Calculated properties

Task: estimate the r2SCAN result for Zr6MnSi2 (P-62m).
Answer: product of resistivity and electron mean free path along the least favourable axis 30.6 ×10⁻¹⁶ Ω m² and spin polarization of the current 25 %

Task: estimate the r2SCAN result for SrZnSn3 (I4mm).
Answer: product of resistivity and electron mean free path along the least favourable axis 73.7 ×10⁻¹⁶ Ω m²

Task: estimate the r2SCAN result for Sc3RhPt3 (R-3).
Answer: product of resistivity and electron mean free path along the least favourable axis 25.0 ×10⁻¹⁶ Ω m²

Q: What does r2SCAN give for Cu2TiSb (P4/mmm)?
A: The product of resistivity and electron mean free path along the least favourable axis is 20.3 ×10⁻¹⁶ Ω m².

Task: estimate the r2SCAN result for Ni8Ge2B3 (Pmmn).
Answer: product of resistivity and electron mean free path along the least favourable axis 29.1 ×10⁻¹⁶ Ω m²

Task: estimate the r2SCAN result for Sr2Pt5B4 (C2/m).
Answer: product of resistivity and electron mean free path along the least favourable axis 55.1 ×10⁻¹⁶ Ω m²

Q: What does r2SCAN give for Ti8CN2 (C2/m)?
A: The product of resistivity and electron mean free path along the least favourable axis is 41.2 ×10⁻¹⁶ Ω m².

Task: estimate the r2SCAN result for Y4Co3Zn (Pmm2).
Answer: product of resistivity and electron mean free path along the least favourable axis 227 ×10⁻¹⁶ Ω m²

Task: estimate the r²SCAN+rVV10 result for Hf2Te3 (P2_1/m).
Answer: product of resistivity and electron mean free path along the least favourable axis 273 ×10⁻¹⁶ Ω m²

Q: What does r2SCAN give for CoPa2ZrS5 (Cmc2_1)?
A: The product of resistivity and electron mean free path along the least favourable axis is 354 ×10⁻¹⁶ Ω m².

Q: What does r2SCAN give for Hf2WMn3 (R-3m)?
A: The product of resistivity and electron mean free path along the least favourable axis is 20.7 ×10⁻¹⁶ Ω m² and the spin polarization of the current is 49 %.

Task: estimate the r2SCAN result for Zr3RhGa3 (Cmcm).
Answer: product of resistivity and electron mean free path along the least favourable axis 22.4 ×10⁻¹⁶ Ω m²

Task: estimate the r2SCAN result for CoInTaS3 (P2_1/m).
Answer: product of resistivity and electron mean free path along the least favourable axis 250 ×10⁻¹⁶ Ω m² and spin polarization of the current 7 %

Task: estimate the r²SCAN+rVV10 result for BaLa3Te4 (Cmmm).
Answer: product of resistivity and electron mean free path along the least favourable axis 22.3 ×10⁻¹⁶ Ω m²

Q: What does r2SCAN give for Fe2Ni3Pd2 (C2/m)?
A: The product of resistivity and electron mean free path along the least favourable axis is 14.6 ×10⁻¹⁶ Ω m² and the spin polarization of the current is 73 %.

Task: estimate the r2SCAN result for Y3NiSn3Ge2 (P-62m).
Answer: product of resistivity and electron mean free path along the least favourable axis 29.6 ×10⁻¹⁶ Ω m²

Task: estimate the r2SCAN result for YScSn2 (Pmc21).
Answer: product of resistivity and electron mean free path along the least favourable axis 68.5 ×10⁻¹⁶ Ω m²

Q: What does r2SCAN give for La2Pd3 (Cmce)?
A: The product of resistivity and electron mean free path along the least favourable axis is 31.6 ×10⁻¹⁶ Ω m².

Task: estimate the r2SCAN result for Ti2PtGa (P4/mmm).
Answer: product of resistivity and electron mean free path along the least favourable axis 22.9 ×10⁻¹⁶ Ω m²

Task: estimate the r2SCAN result for CrMnAl4 (P4/mmm).
Answer: product of resistivity and electron mean free path along the least favourable axis 103 ×10⁻¹⁶ Ω m² and spin polarization of the current 33 %

Q: What does r²SCAN+rVV10 give for La6CuSb2 (P-62m)?
A: The product of resistivity and electron mean free path along the least favourable axis is 47.5 ×10⁻¹⁶ Ω m² and the spin polarization of the current is 66 %.

Task: estimate the r2SCAN result for Ti6MnFe5 (Cmmm).
Answer: product of resistivity and electron mean free path along the least favourable axis 19.3 ×10⁻¹⁶ Ω m²

Q: What does r2SCAN give for MoRh4Ir (Cmmm)?
A: The product of resistivity and electron mean free path along the least favourable axis is 11.4 ×10⁻¹⁶ Ω m².

Q: What does r2SCAN give for orthorhombic Ba2GdCu3O7?
A: The product of resistivity and electron mean free path along the least favourable axis is 561 ×10⁻¹⁶ Ω m².